DFT results

| Formula | Space group | System | Method | IP [eV] |
|---|---|---|---|---|
| CdZn4Se5 | I-4m2 | (100) surface, 8.0 Å film | DFT-LDA | 5.76 |
| Si4H | - | isolated sheet, H → Cl in the outermost H layer | DFT (PBE) | 5.71 |